## Pd7SnSi2 (I4/mmm)
r²SCAN results
Pd 4d orbital occupancy per atom: 9.3
occupied Pd 4d band centre relative to EF: -3.56 eV
Sn 5s orbital occupancy per atom: 1.4
occupied Sn 5s band centre relative to EF: -7.98 eV
Sn 5p orbital occupancy per atom: 2.6
occupied Sn 5p band centre relative to EF: -4.13 eV

## Co4As3P (Pm)
r²SCAN results
Co 3d orbital occupancy per atom: 8.0
occupied Co 3d band centre relative to EF: -2.30 eV
As 4s orbital occupancy per atom: 1.7
occupied As 4s band centre relative to EF: -12.25 eV
As 4p orbital occupancy per atom: 3.5
occupied As 4p band centre relative to EF: -4.92 eV

## C18H18N4NiO6 (P-1)
r2SCAN+rVV10 results
N 2p orbital occupancy per atom: 3.7
nitrogen 2p band centre (filled states only, valence band top at zero): -5.90 eV
H 1s orbital occupancy per atom: 0.6
hydrogen 1s band centre (filled states only, valence band top at zero): -6.90 eV
Ni 3d orbital occupancy per atom: 8.3
nickel 3d band centre (filled states only, valence band top at zero): -1.44 eV

## Ba6SeS3Br2 (C2/m)
r2SCAN+rVV10 results
Br 4p orbital occupancy per atom: 5.8
occupied Br 4p band centre relative to EF: -6.27 eV

## NiRhSi (Pnma)
r²SCAN results
Ni 3d orbital occupancy per atom: 8.9
occupied Ni 3d band centre relative to EF: -2.15 eV
Rh 4d orbital occupancy per atom: 8.4
occupied Rh 4d band centre relative to EF: -2.88 eV
Si 3p orbital occupancy per atom: 2.8
occupied Si 3p band centre relative to EF: -4.67 eV

## Tl2PuSnS4 (P2/m)
r2SCAN+rVV10 results
Sn 5s orbital occupancy per atom: 1.8
occupied Sn 5s band centre relative to EF: -5.37 eV
Sn 5p orbital occupancy per atom: 1.6
S 3p orbital occupancy per atom: 4.5
occupied S 3p band centre relative to EF: -3.02 eV

## ZrNiIrIn (F-43m)
r²SCAN results
Zr 4d orbital occupancy per atom: 3.1
occupied Zr 4d band centre relative to EF: -3.03 eV
Ni 3d orbital occupancy per atom: 8.8
occupied Ni 3d band centre relative to EF: -2.33 eV
Ir 5d orbital occupancy per atom: 8.0
occupied Ir 5d band centre relative to EF: -3.08 eV

## RbZnSbTe3 (Cmcm)
r2SCAN+rVV10 results
Sb 5p orbital occupancy per atom: 2.7
Te 5s orbital occupancy per atom: 1.9
occupied Te 5s band centre relative to EF: -10.96 eV
Te 5p orbital occupancy per atom: 4.7
occupied Te 5p band centre relative to EF: -2.32 eV

## GaAl3Sb4 (P-43m)
r2SCAN+rVV10 results
Ga 4s orbital occupancy per atom: 1.1
gallium 4s band centre (filled states only, valence band top at zero): -6.77 eV
Ga 4p orbital occupancy per atom: 2.0
Al 3p orbital occupancy per atom: 1.9
Sb 5s orbital occupancy per atom: 1.4
antimony 5s band centre (filled states only, valence band top at zero): -9.50 eV

## Y5Ru2Ga (I4/mcm)
r²SCAN results
Ga 4p orbital occupancy per atom: 2.6
occupied Ga 4p band centre relative to EF: -1.57 eV

## BaInGe (P3m1)
r²SCAN results
Ba 5p orbital occupancy per atom: 6.0
occupied Ba 5p band centre relative to EF: -13.94 eV
In 5s orbital occupancy per atom: 1.2
occupied In 5s band centre relative to EF: -5.82 eV
In 5p orbital occupancy per atom: 2.4
occupied In 5p band centre relative to EF: -2.71 eV

## Pd6BiSb (Pmma)
r²SCAN results
Sb 5s orbital occupancy per atom: 1.6
occupied Sb 5s band centre relative to EF: -10.16 eV
Sb 5p orbital occupancy per atom: 3.2
occupied Sb 5p band centre relative to EF: -4.55 eV